monoclinic W2MoGeSi5 in Cm, no. 8, (0 1 0) facet, 4.6 Å film by DFT (PBE) => surface energy 2.0 J/m2
tetragonal lithium nickel oxide (LiNiO2) in I4_1/amd, no. 141, (0 0 1) facet, 4.2 Å film by r2SCAN meta-GGA (remark: doubtful: it includes the strain energy of another functional's geometry) => surface energy 1.6 J/m2
Ga4PAs2Sb in Cm, (010) surface, 4.1 Å film by PET-OMAD-S (machine-learned potential) => surface energy 0.5 J/m2
tetragonal LaCo2Ge2 in I4/mmm, no. 139, (1 0 1) facet, 3.8 Å film by r2SCAN meta-GGA (remark: doubtful: it includes the strain energy of another functional's geometry) => surface energy 1.4 J/m2
tetragonal Ga2AlNAs2 in I-4m2, no. 119, (1 0 0) facet, 7.6 Å film by DFT (PBE) => surface energy 0.5 J/m2
sinoite (disilicon dinitride oxide), (1 1 0) facet, 14.2 Å film by DFT (PBE) => surface energy 1.8 J/m2
rock-salt HfN in Fm-3m, (001) surface, 9.0 Å film by DFT (PBE) (remark: doubtful: it includes the strain energy of another functional's geometry) => surface energy 1.5 J/m2
Pt2Si3 in P63/mmc, (0001) surface, 18.0 Å film by DFT (PBE) (remark: doubtful: it includes the strain energy of another functional's geometry) => surface energy 1.2 J/m2
Fe2CoCu in Pmmm, (110) surface, 4.2 Å film by DFT (PBEsol) (remark: doubtful: it includes the strain energy of another functional's geometry) => surface energy 2.6 J/m2
CoPd in Pmmn, (100) surface, 9.2 Å film by r2SCAN meta-GGA (remark: doubtful: it includes the strain energy of another functional's geometry) => surface energy 1.8 J/m2
beta-lithium antimonide, (1 1 0) facet, 4.6 Å film by DFT (PBEsol) => surface energy 0.6 J/m2
rock-salt silver bromide in Fm-3m, no. 225, (0 0 1) facet, 8.8 Å film by SevenNet-l3i5 (machine-learned potential) => surface energy 0.1 J/m2
monoclinic ordered Sc0.6In0.4N in C2/m, no. 12, (1 0 0) facet, 9.2 Å film by PET-OMAD-S (machine-learned potential) => surface energy 2.5 J/m2
rhombohedral RbLaO2 in R-3m, no. 166, (11-20) facet, 7.5 Å film by PBE+D3 (remark: doubtful: it includes the strain energy of another functional's geometry) => surface energy 0.9 J/m2
rhombohedral HfNbC2 in R-3m, no. 166, (11-20) facet, 4.8 Å film by SevenNet-0 (machine-learned potential) => surface energy 3.1 J/m2
rhombohedral YTaC2 in R-3m, no. 166, (10-10) facet, 5.6 Å film by DFT-LDA => surface energy 3.4 J/m2
Bi2O3 in R-3c, (0001) surface, 4.6 Å film by MACE-MPA-0 (machine-learned potential) => surface energy 0.5 J/m2
tetragonal Ru2Al3 in I4/mmm, no. 139, (0 0 1) facet, 21.4 Å film by MACE-MPA-0 (machine-learned potential) => surface energy 1.4 J/m2
L12 Pd3Au in Pm-3m, no. 221, (1 1 1) facet, 6.8 Å film by DFT (PBE) (remark: doubtful: it includes the strain energy of another functional's geometry) => surface energy 1.1 J/m2
monoclinic TiTa2Nb2N5 in C2/m, no. 12, (1 0 0) facet, 6.9 Å film by DFT (PBEsol) => surface energy 2.0 J/m2
zinc-blende boron nitride, (1 1 0) facet, 5.1 Å film by MACE-MPA-0 (machine-learned potential) => surface energy 2.6 J/m2
rhombohedral yttrium orthoaluminate (YAlO3) in R-3c, no. 167, (11-20) facet, 5.3 Å film by DFT (PBEsol) => surface energy 1.3 J/m2
RhPt in R-3m, (11-20) surface, 9.7 Å film by PET-MAD-S 1.6 (machine-learned potential) => surface energy 2.3 J/m2
Bi2O2S in I4/mmm, (100) surface, 7.6 Å film by MACE-MPA-0 (machine-learned potential) => surface energy 0.4 J/m2
WC-type NbN in P-6m2, (11-20) surface, 5.8 Å film by PW91 (remark: doubtful: it includes the strain energy of another functional's geometry) => surface energy 3.0 J/m2
fcc cobalt, (1 1 1) facet, 4.1 Å film by PET-OMat-S (machine-learned potential) => surface energy 2.0 J/m2 [observed: Co (Fm-3m): mean surface energy 2.282 J/m² (high temperature, near melting point)]
anatase-type tin dioxide, (0 0 1) facet, 20.8 Å film by rigid-ion Morse (force field) => surface energy 1.5 J/m2
Ta2Ga3 in P4/m, (100) surface, 15.8 Å film by PET-MAD-S 1.6 (machine-learned potential) => surface energy 2.0 J/m2
Li2CoTiO4 in C2/m, (010) surface, 5.9 Å film by DFT (PBE) (remark: doubtful) => surface energy 1.1 J/m2
wurtzite cadmium telluride, (10-10) facet, 4.0 Å film by MS2 (remark: doubtful: it includes the strain energy of another functional's geometry) => surface energy 0.2 J/m2
monoclinic ordered Hf0.5Zr0.5O2 in P2_1, no. 4, (0 0 1) facet, 10.5 Å film by DFT (PBE) (remark: doubtful: it includes the strain energy of another functional's geometry) => surface energy 2.5 J/m2
IrPdGe in P4/nmm, (100) surface, 5.8 Å film by DFT (PBE) => surface energy 1.4 J/m2